conversion of the ring species cyclo[CH(CH$_2$CH$_3$)CH$_2$CH$_2$CH$_2$CH$_2$CH$_2$]* to cyclo[C(CH$_2$CH$_3$)CH$_2$CH$_2$CH$_2$CH$_2$CH$_2$]* with release of H* onto Mo(111) | optB88-vdW//rev-vdW-DF2 (remark: not checked against measurements) | reaction energy with each species adsorbed separately: 0.08 eV
bare m-HfO$_2$(-111) surface, ligand transfer O* + CF4 → O-CF3* + F*, which hands F to a top Hf atom (originally bonded to 6 O), 1.31 nm² cell | ωB97M-V//r²SCAN+rVV10 (remark: not checked against measurements; the ligand ends on another atom) | energy of reaction at the most stable site found, referenced to the separated reactants: -2.74 eV